1. H interstitial near the amorphous Al$_2$O$_3$/monolayer MoS$_2$ interface, 0.4 Å into the monolayer MoS2 from interface 2, bonded to 1 S at charge +1, bonded to 1 S at charge -1: HSE06+D3(BJ) (remark: one site in one model; this method missed its lab check) transition level above valence band of monolayer MoS2 (+1/0) 1.61 eV, transition level below conduction band of monolayer MoS2 (+1/0) 0.51 eV, transition level above valence band of amorphous Al2O3 (+1/0) 2.74 eV, transition level below conduction band of amorphous Al2O3 (+1/0) 2.69 eV, transition level above valence band of monolayer MoS2 (0/-1) 1.80 eV, transition level below conduction band of monolayer MoS2 (0/-1) 0.32 eV